Calculated properties

DFT (r2SCAN) run on Sr3CaO4 (space group Pm-3m), (310) surface finished: surface energy = 0.9 J/m²